DFT results

| Compound | Space group | Case | Method | Result |
|---|---|---|---|---|
| AgAl₆ | C2/m, No. 12 | keeping the CuAl₆ lattice | r²SCAN | average nearest-neighbor distance 2.749 Å; ⟨d_NN⟩ (Ag site, 12-fold coordination) 2.787 Å |
| YRhPtPd | Pmmm, No. 47 | keeping the ScRhPtPd lattice | r²SCAN | average nearest-neighbor distance 2.778 Å; ⟨d_NN⟩ (Y site, 12-fold coordination) 2.792 Å |
| ZrCuAg | P4/nmm | on the lattice of ZrPdAg | r²SCAN | average nearest-neighbor distance 2.810 Å; ⟨d_NN⟩ (Cu site, 14-fold coordination) 3.050 Å |
| CsVOBr3Cl | P1 | on the lattice of RbVOBr3Cl | r2SCAN+rVV10 | average nearest-neighbor distance 2.290 Å; ⟨d_NN⟩ (Cs site, 14-fold coordination) 3.661 Å |
| C | R-3m | +2.4% shear strain between [1-100] and [0001] | r2SCAN+rVV10 | average nearest-neighbor distance 1.418 Å; shortest bond length from C to its first coordination sphere 1.418 Å; distance from carbon to the furthest atom in its first coordination sphere 1.418 Å |
| BC8 elemental silicon | - | -3% biaxial strain in (001), no Poisson relaxation | r²SCAN | average nearest-neighbor distance 2.307 Å; shortest bond length from Si to its first coordination sphere 2.307 Å; distance from silicon to the furthest atom in its first coordination sphere 2.350 Å |
| SnSe₂O₆ | P2₁/c, No. 14 | +2.4% biaxial strain in (100), no Poisson relaxation | HSE | average nearest-neighbor distance 1.736 Å; shortest bond length from O to its first coordination sphere 1.689 Å; distance from oxygen to the furthest atom in its first coordination sphere 1.705 Å |
| Ni2GeO6 | C2/m | on the lattice of Pd2GeO6 | r2SCAN+rVV10 | average nearest-neighbor distance 1.925 Å; ⟨d_NN⟩ (Ni site, 6-fold coordination) 1.924 Å |